tetragonal Ca2YbAl2H2 (space group #139) by DFT-PBE -> formation energy -0.36 eV per atom